{"compound": "zb-GaN:Sr,Sn with Sr on 25% and Sn on 25% of cation sites", "system": "zero stress, one Ga24Sr12Sn12N48 special quasirandom structure (SQS)", "method": "r²SCAN+rVV10", "remark": "not checked against measurements; a structure has almost no gap, so the k-mesh may be too coarse", "relative energy with respect to the wurtzite phase [meV per formula unit]": 70.0}
{"compound": "layered hexagonal Al0.83Sc0.17N doped with 8.33 cat% Gd, held flat", "system": "zero stress, one Al36Sc8Gd4N48 special quasirandom structure (SQS)", "method": "r²SCAN+rVV10", "remark": "not checked against measurements", "relative energy with respect to the wurtzite phase [meV per formula unit]": 170.4}
{"compound": "zinc blende Al0.67Sc0.33N with Mg on 12.5% of the cation sites and compensating vacancies on 4.17% of the N sites", "system": "stress-free, one quasi-random Al26Sc16Mg6N46 cell", "method": "HSE06 on r²SCAN+rVV10 geometries", "remark": "not checked against measurements", "relative energy with respect to the wurtzite phase [meV per formula unit]": 130.9}
{"compound": "Zn/Si co-substituted AlN in the layered hexagonal phase, kept flat, with cation-site fractions of 4.17% and 4.17%, respectively", "system": "zero stress, one Al44Zn2Si2N48 special quasirandom structure (SQS)", "method": "DFT-LDA", "remark": "not checked against measurements", "relative energy with respect to the wurtzite phase [meV per formula unit]": 212.2}
{"compound": "zinc blende AlN with Gd on 8.33% of the cation sites", "system": "stress-free, one quasi-random Al44Gd4N48 cell", "method": "HSE06 on r²SCAN+rVV10 geometries", "remark": "not checked against measurements", "relative energy with respect to the wurtzite phase [meV per formula unit]": 60.7}
{"compound": "layered hexagonal Ga0.75Sc0.25N doped with 4.17 cat% Lu, held flat", "system": "zero stress, one Ga34Sc12Lu2N48 special quasirandom structure (SQS)", "method": "HSE06 on r²SCAN+rVV10 geometries", "remark": "not checked against measurements", "relative energy with respect to the wurtzite phase [meV per formula unit]": 249.0}
{"compound": "layered hexagonal ZnO doped with 4.17 cat% Sr, held flat", "system": "zero stress, one Zn46Sr2O48 special quasirandom structure (SQS)", "method": "r²SCAN+rVV10", "remark": "not checked against measurements", "relative energy with respect to the wurtzite phase [meV per formula unit]": 116.2}
{"compound": "rock-salt GaN doped with 45.8 at.% Sc (cation basis)", "system": "zero stress, one Ga26Sc22N48 special quasirandom structure (SQS)", "method": "DFT (PBEsol)", "remark": "the same calculation in r2SCAN+rVV10 missed its lab check", "relative energy with respect to the wurtzite phase [meV per formula unit]": 166.2}
{"compound": "Li/Nb co-doped rocksalt GaN with 12.5% Li and 12.5% Nb on the cation sites", "system": "zero stress, one Ga36Li6Nb6N48 special quasirandom structure (SQS)", "method": "DFT (PBEsol)", "remark": "the same calculation in r2SCAN+rVV10 missed its lab check", "relative energy with respect to the wurtzite phase [meV per formula unit]": 362.6}
{"compound": "Ca/Ta co-doped rocksalt AlN with 33.3% Ca and 16.7% Ta on the cation sites", "system": "zero stress, one Al24Ca16Ta8N48 special quasirandom structure (SQS)", "method": "DFT (r2SCAN)", "remark": "the same calculation in r2SCAN+rVV10 missed its lab check", "relative energy with respect to the wurtzite phase [meV per formula unit]": 88.1}
{"compound": "layered hexagonal (held flat) AlN with Sc on 50% of the cation sites, with the dopants confined to every second basal plane", "system": "stress-free, Al24Sc24N48 cell", "method": "r²SCAN+rVV10", "remark": "not checked against measurements", "relative energy with respect to the wurtzite phase [meV per formula unit]": 69.0}
{"compound": "rock-salt ZnO doped with 4.17 at.% Mg (cation basis)", "system": "zero stress, one Zn46Mg2O48 special quasirandom structure (SQS)", "method": "DFT-LDA", "remark": "the same calculation in r2SCAN+rVV10 missed its lab check", "relative energy with respect to the wurtzite phase [meV per formula unit]": 196.2}
{"compound": "Zn/V co-substituted AlN in the layered hexagonal phase, kept flat, with cation-site fractions of 25% and 12.5%, respectively", "system": "zero stress, one Al30Zn12V6N48 special quasirandom structure (SQS)", "method": "HSE06 on r²SCAN+rVV10 geometries", "remark": "not checked against measurements", "relative energy with respect to the wurtzite phase [meV per formula unit]": 190.5}
{"compound": "zinc blende phase of Ga0.75Sc0.25N with 2.08% of the cations and 2.08% of the N atoms removed to form compensating vacancies", "system": "zero stress, one Ga35Sc12N47 special quasirandom structure (SQS)", "method": "HSE06 on r²SCAN+rVV10 geometries", "remark": "not checked against measurements", "relative energy with respect to the wurtzite phase [meV per formula unit]": 68.8}
{"compound": "zinc blende AlN with Y on 25% of the cation sites", "system": "stress-free, one quasi-random Al36Y12N48 cell", "method": "DFT-LDA", "remark": "not checked against measurements", "relative energy with respect to the wurtzite phase [meV per formula unit]": 144.2}
{"compound": "layered hexagonal (held flat) Ga0.75Sc0.25N with La on 8.33% of the cation sites", "system": "stress-free, one quasi-random Ga32Sc12La4N48 cell", "method": "DFT (PBEsol)", "remark": "not checked against measurements", "relative energy with respect to the wurtzite phase [meV per formula unit]": 229.4}
{"compound": "Zn/Zr co-doped rocksalt AlN with 8.33% Zn and 8.33% Zr on the cation sites", "system": "zero stress, one Al40Zn4Zr4N48 special quasirandom structure (SQS)", "method": "DFT (PBEsol)", "remark": "the same calculation in r2SCAN+rVV10 missed its lab check", "relative energy with respect to the wurtzite phase [meV per formula unit]": 208.5}
{"compound": "In-doped zinc-blende GaN (16.7% of cations replaced)", "system": "zero stress, one Ga40In8N48 special quasirandom structure (SQS)", "method": "r²SCAN+rVV10", "remark": "not checked against measurements", "relative energy with respect to the wurtzite phase [meV per formula unit]": 15.1}
{"compound": "Al0.75Sc0.25N in the flat-layer P6_3/mmc-type hexagonal structure (planarity imposed), cation sites 18.8% occupied by Ge and 6.25% vacant for charge neutrality", "system": "zero stress, one Al24Sc12Ge9N48 special quasirandom structure (SQS)", "method": "DFT-LDA", "remark": "not checked against measurements", "relative energy with respect to the wurtzite phase [meV per formula unit]": 116.1}
{"compound": "Mg/Ti co-doped rocksalt AlN with 25% Mg and 25% Ti on the cation sites", "system": "zero stress, one Al24Mg12Ti12N48 special quasirandom structure (SQS)", "method": "DFT (PBEsol)", "remark": "the same calculation in r2SCAN+rVV10 missed its lab check", "relative energy with respect to the wurtzite phase [meV per formula unit]": -49.8}
{"compound": "rock-salt GaN doped with 50 at.% Sc (cation basis)", "system": "zero stress, one Ga24Sc24N48 special quasirandom structure (SQS)", "method": "DFT-LDA", "remark": "the same calculation in r2SCAN+rVV10 missed its lab check", "relative energy with respect to the wurtzite phase [meV per formula unit]": 32.8}
{"compound": "rock-salt AlN doped with 33.3 at.% In (cation basis)", "system": "zero stress, one Al32In16N48 special quasirandom structure (SQS)", "method": "DFT-LDA", "remark": "the same calculation in r2SCAN+rVV10 missed its lab check", "relative energy with respect to the wurtzite phase [meV per formula unit]": 471.5}
{"compound": "zinc-blende phase of Al0.67Sc0.33N in which magnesium substitutes for 2.08% of the cations and oxygen for 2.08% of the anions", "system": "zero stress, one Al31Sc16MgN47O special quasirandom structure (SQS)", "method": "DFT (PBEsol)", "remark": "not checked against measurements", "relative energy with respect to the wurtzite phase [meV per formula unit]": 103.5}
{"compound": "rock salt Ga0.75Sc0.25N with compensating vacancies on 4.17% of the cation sites and compensating vacancies on 4.17% of the N sites", "system": "zero stress, one Ga34Sc12N46 special quasirandom structure (SQS)", "method": "r²SCAN+rVV10", "remark": "this method missed its lab check", "relative energy with respect to the wurtzite phase [meV per formula unit]": 353.1}